Calculated properties

A (001)-oriented surface of W2Mo (Cmcm) (d_slab = 8.9 Å) was studied in DFT (LDA) (remark: doubtful: it includes the strain energy of another functional's geometry), where its surface energy σ equals 3.71 J m⁻².